Simulation summary

crystal; space group; case; method; remark; result
Si2Cl6 on Ni/Si-terminated NiSi(111) with 6.9 preadsorbed CO per nm²; -; slab area 1.16 × 10⁻¹⁴ cm² per cell; RPBE//rev-vdW-DF2; "the same calculation in rev-vdW-DF2 missed its lab check on clean surfaces; the surface itself rearranges"; "adsorption energy (negative if bound) 0.49 eV; change in adsorption energy from the clean surface (positive if weaker) 0.10 eV"
adsorbate-free Ir(111); -; "loss peak (mostly the C-H stretch of CH3 bonded to N; the higher in wavenumber of 2 such) in the infrared difference spectrum (after less before, reacting groups only, field normal to the surface, 20 cm-1 line width) of the step SiMe3* → SiMe2* + Me* (earlier: SiMe3(NMe2) dissociates at its bond to NMe2), computational cell 1.0 nm² in area"; r²SCAN+rVV10; "such values missed their lab check in r2SCAN+rVV10; the product may have lower forms"; harmonic wavenumber 3021 cm-1
VSi2; P6222, #180; B bound to the Si vacancy, B adjacent to 5 Si and 5 V, including the cost of creating the vacancy, alpha-rhombohedral boron as B source, elemental reservoir for the removed Si; r2SCAN; not checked against measurements; solution energy (without zero-point energy) 1.30 eV
monoclinic ZrO2; -; Mg–N defect pair (Mg_Zr–N_O), charge 0, spin 1/2, on the O site with 3 Zr at a mean 2.09 Å, about C1 symmetry, nucleus: O with 3 Zr at 2.15 to 2.22 Å and 1 Mg at 2.28 Å, 2.68 Å from the atom with the most spin; HSE06; -; "isotropic ¹⁷O hyperfine coupling a -7.00 MHz; axial ¹⁷O hyperfine coupling b (A∥ = a + 2b) -3.34 MHz; net spin on the atom (in its Voronoi cell) 0.019 electrons; net s spin on the atom (in its PAW sphere) 0.001 electrons; net p spin on the atom (in its PAW sphere) 0.015 electrons"
polar orthorhombic (Pca21) HfO2 with Gd on 6.25% of the cation sites and compensating vacancies on 1.56% of the O sites; -; (001) film at +1% biaxial strain, one quasi-random Hf30Gd2O63 cell, lowest unconstrained path found for polarization reversal in 32 formula units; r2SCAN; "not checked against measurements; the path passes a structure below both polar states"; switching barrier 16.0 meV per formula unit
bare β-Ga2O3(010); -; etch step SF4(g) → F (on 2 Ga) + SF3 (on 1 O) (SF4 breaking its S-F bond), 1.37 nm² cell; RPBE//r²SCAN+rVV10; "not checked against measurements; the surface is metastable, as it has a lower form"; reaction energy (from the separated reactants to the product) -1.04 eV
Cu2Al3; P-3m1, #164; O–vacancy defect pair (O_i–V_Al), V_Al on the 1a site; RPBE + defect scattering theory; "not checked against measurements; only metastable, as the same atoms are lower as a pair"; residual resistivity in the dilute limit (averaged over directions) 25.3 μΩ cm per at.%
O vacancy with added F near the Si4O5N2/Si(001) interface; -; distance from interface 2 into the Si: 0.6 Å; HSE06; "one site in one model; this method missed its lab check"; "transition level above valence band of Si (+1/0) 0.51 eV; transition level above valence band of Si (0/-1) 0.92 eV"